DFT results

bare tungsten (110) facet, etch step ClF3(g) → Cl (on 3 W) + F (on 1 W) + 2 F (each on 2 W) (ClF3 breaking its Cl-F bond), surface area of 1.13 nm² per cell by RPBE//r2SCAN+rVV10 (remark: not checked against measurements) => reaction energy ΔE_r from the isolated reactants to the product -10.76 eV
antipolar orthorhombic (Pbca) HfO2 with Lu on 18.8% of the cation sites and compensating vacancies on 4.69% of the O sites, stress-free, one quasi-random Hf26Lu6O61 cell by r2SCAN+rVV10 (remark: not checked against measurements) => min(a_pc, b_pc, c_pc) 5.060 Å, pseudocubic lattice parameter b_pc, with a_pc ≤ b_pc ≤ c_pc 5.106 Å, longest pseudocubic lattice constant 5.191 Å
NbP [I4₁md], free-standing 1.17 nm thick (100) film, thickness 7 ML, temperature 300 K, current direction [010] by PBEsol on rescaled r2SCAN geometries (remark: not checked against measurements; functionals differ widely on its moments; very sensitive to the Fermi level) => ballistic conductance per unit width at E − E_F = -0.2 eV 5.83 G₀/nm, ballistic conductance per unit width at E − E_F = -0.1 eV 5.33 G₀/nm, ballistic conductance per unit width at E − E_F = +0.1 eV 5.02 G₀/nm, ballistic conductance per unit width at E − E_F = +0.2 eV 4.56 G₀/nm
aqueous half-reaction [Co(OH)(H2O)5]²⁺ + e⁻ ⇌ [Co(OH)(H2O)5]⁺ by PBE0-D3(BJ)/SMD//B3LYP-D4 with no outer waters and a literature proton hydration energy (remark: the same calculation in ωB97M-V/SMD missed its lab check; the method's mean absolute error on like measurements is 0.38 V) => standard electrode potential vs SHE 1.99 V
non-crystalline In–Ga–Zn oxide with [In]:[Ga]:[Zn] = 10:1:1, In atom (bonded to 5 O; to 6 O without the defect; 3.32 Å from the defect) at interstitial H (charge -1; as a hydroxyl; nearest metals In at 2.5 Å, In at 2.8 Å, In at 2.8 Å, Ga at 2.8 Å and Zn at 2.9 Å) by LAK on r2SCAN geometries (remark: such values missed their lab check, which had only other elements; a learned potential made the glass; it may ionize in a larger cell; metals trap two of the electrons, and in HSE06 such forms are almost never as stable as charge +1; includes a lasting rearrangement of the glass) => C_Q (e²qQ/h) of ¹¹⁵In 170 MHz
gaseous NBr2⁺, singlet, cation of: nitrogen dibromide by ωB97X-D3(BJ) => harm. freq. (mode 1/3, ascending) 203 cm⁻¹, harm. freq. (mode 2/3, ascending) 658 cm⁻¹, harm. freq. (mode 3/3, ascending) 855 cm⁻¹
three-Ga-backed N dangling-bond trap near Si₃N₄ on polar-face GaN, d = 1.0 Å into GaN, interface 2: N-polar GaN(0001̄)/Si₃N₄ by DFT-HSE06 (remark: one site in one model; this method failed its lab check on Si and SiC) => 0/-1 trap level above the GaN valence band edge 1.38 eV
gaseous Cu(NMe2)2, name: bis(dimethylamido)copper by binary-encounter-Bethe (BEB) theory on Hartree-Fock orbitals with an ωB97M-V threshold (remark: not checked against measurements; its ionization threshold is unsure; Hartree-Fock's electronic state may differ from DFT's) => total electron-impact ionization cross section at 8 eV 0.434 Å², total electron-impact ionization cross section at 10 eV 1.11 Å², total electron-impact ionization cross section at 12 eV 1.86 Å², total electron-impact ionization cross section at 15 eV 3.40 Å², total electron-impact ionization cross section at 20 eV 7.05 Å², total electron-impact ionization cross section at 30 eV 12.7 Å²
non-crystalline In–Ga–Zn oxide with [In]:[Ga]:[Zn] = 1:3:2, O atom (bonded to 3 Ga; 2.84 Å from the defect) at an O vacancy holding two H (charge 0; as two H on metals; the missing O was bonded to 2 Ga and 1 Zn; nearest metals Ga at 1.9 Å, Ga at 2.0 Å, Zn at 2.2 Å, Ga at 3.1 Å and Ga at 3.2 Å) by LAK on r2SCAN geometries (remark: such values missed their lab check; a learned potential made the glass) => electric quadrupole coupling constant C_Q of the O-17 nucleus 5.78 MHz
Ti₃SiC₂ [P6₃/mmc], Al interstitial defect (Alᵢ) by PBEsol on r2SCAN geometries (remark: not checked against measurements; a lower, disordered structure isn't counted; it pushes an atom of Si off its site) => solution energy of Al relative to bulk Al 1.52 eV
ZnO, Mo-for-Zn substitution (MoZn), [defect] = 1×10²⁰ cm⁻³, q = +4, ignoring scattering from mobile carriers by PBEsol (partly with r2SCAN force constants) + T-matrix and Boltzmann transport (remark: the same calculation in r2SCAN missed its lab check on dopants that give free carriers; the change in the bonds probably reaches beyond the atoms calculated; the longest shear waves are probably too slow; rough, as a distortion around the defect is nearly unstable) => mode-averaged phonon scattering rate at 0.5 THz due solely to defect-induced mass disorder 0.0028 ns⁻¹, mode-averaged phonon scattering rate at 1 THz due solely to defect-induced mass disorder 0.047 ns⁻¹
protolytic equilibrium [HfF₂(OH)₂(H₂O)₂] ⇌ [HfF₂(OH)₃(H₂O)]⁻ + H⁺ in aqueous medium by PBE0-D3(BJ)/SMD//B3LYP-D4 with no outer waters and a literature proton hydration energy (remark: the same calculation in ωB97M-V/SMD missed its lab check; the method's mean absolute error on like measurements is 4.1 log units) => ionisation constant pKa at 25 °C 9.0